Simulation summary

Formula, Case, Method, Remark, Result
sigma-5 (310)[001] symmetric tilt grain boundary in fcc Cu with N impurity, area per solute atom of 0.81 nm², RPBE, only its sign in r2SCAN was checked against measurements, Rice-Wang change in the work of separation per solute atom (negative if embrittling) (solute at its most stable site on either fracture surface) -0.54 eV
B_Si at the CoSi2(111)/3C-SiC(111) coincidence interface with Si termination on both sides, "solute coverage 1 atom per 1.10 nm², 9:13 coincidence cell, 13.9° rotation, SiC strained 1.5% and 1.5%", DFT-PBEsol, "the same calculation in r2SCAN missed its lab check; an idealized interface, with no sites tried inside the SiC", Rice-Wang change in the work of separation per solute atom (negative if embrittling) (solute on the CoSi2 fracture surface) -0.01 eV
sigma-5 (210)[001] symmetric tilt grain boundary in fcc Ir with Th impurity, area per solute atom of 0.83 nm², DFT-PBEsol, only its sign in r2SCAN was checked against measurements; the fracture surfaces are metastable, Rice-Wang change in the work of separation per solute atom (negative if embrittling) (solute at its most stable site on either fracture surface) -2.38 eV
phosphorus substituting for aluminum at the (211) twin boundary in θ-CuAl2, area per solute atom of 0.74 nm², RPBE, "not checked against measurements; a lower, rearranged form isn't counted", Rice-Wang change in the work of separation per solute atom (negative if embrittling) (solute left where the cleavage finds it) -0.25 eV